Simulation summary

HSE06 on r2SCAN geometries run on extra Ge atom in amorphous phosphosilicate with eight Si per P, q = +2 e, Fermi level in mid-gap, arithmetic mean over the global-minimum sites of the cells (remark: not checked against measurements; the glass is a bond-switching model) finished: solution energy relative to a free Ge atom = -1.35 eV